Simulation summary

We ran revTPSS on the (11-20) surface plane of rhombohedral francium chromium selenide (FrCrSe2) (R3m, #160) (film thickness 3.9 Å) (remark: doubtful: it includes the strain energy of another functional's geometry) and found that its surface energy is 0.17 J/m².
We ran r2SCAN+D3(BJ)-ATM on the D019 WIr3(10-10) surface (film thickness 4.8 Å) and found that its surface energy is 3.36 J/m².
We ran MACE-MPA-0 (machine-learned potential) on the (001) surface plane of orthorhombic lanthanum iron silicide (LaFeSi2) (Cmcm, #63) (film thickness 10.0 Å) and found that its surface energy is 1.37 J/m².
We ran r2SCAN on the rock-salt thorium monocarbide(001) surface (Fm-3m, #225) (film thickness 5.3 Å) and found that its surface energy is 0.77 J/m².
We ran PBEsol on the cubic Co-Ni compound Co3Ni(111) surface (Pm-3m, #221) (film thickness 10.0 Å) and found that its surface energy is 2.50 J/m².
When the tetragonal Mo-Pt compound Mo5Pt4(110) surface (I4/mmm, #139) (film thickness 5.9 Å) is calculated with optPBE-vdW (remark: doubtful: it includes the strain energy of another functional's geometry), the surface energy is 2.15 J/m².
When the tetragonal Ba-Pt-In compound BaPt4In6(001) surface (I-42m, #121) (film thickness 14.9 Å) is calculated with optB88-vdW (remark: doubtful: it includes the strain energy of another functional's geometry), the surface energy is 1.11 J/m².
We ran LDA on the (10-10) surface plane of hexagonal tantalum silver sulfide (TaAgS2) (P63/mmc, #194) (film thickness 14.2 Å) (remark: doubtful: it includes the strain energy of another functional's geometry) and found that its surface energy is 1.26 J/m².